Simulation summary

Hf6MoAl in I4/mmm, (100) surface, 11.3 Å film | HSEsol | calculated band gap: 0.00 eV
AgP2F12 in P-1 | r2SCAN+D3(BJ) | a: 4.995 Å | unit-cell parameter b: 5.051 Å | cell length c: 8.160 Å | mass per unit volume: 3.630 g/cm³ | mean NN distance: 1.650 Å | mean interlayer distance: 7.857 Å